compound  symmetry  case  functional  remark  result
ScRh₃Si₇  R-3c, No. 167  P as a dilute alloying solute  r²SCAN  it replaces Si  dissolution energy at saturation 2.01 eV; misfit volume ΔV -0.3 Å³ per solute atom
Y₂P₄O₁₃ (110)  C222₁, No. 20  outermost layer O (out of YPO₂), subsurface O, YPO (out of YPO₂) and O  r²SCAN  -  γ_surf 0.66 J m⁻²
CH3N5OZn  Pbcm  (100) surface, ending in H over O, from the bulk band edges  HSE06  -  electron affinity (EA) 0.72 eV
kesterite Ag₂ZnSiSe₄  -  Al at the Zn position, under the most favorable growth conditions for the defect  r²SCAN with HSE06 band edges  -  formation energy in the +1 charge state with the Fermi level at the valence band maximum -0.60 eV; formation energy in the 0 charge state with the Fermi level at the valence band maximum 1.35 eV; formation energy in the -1 charge state with the Fermi level at the valence band maximum 3.87 eV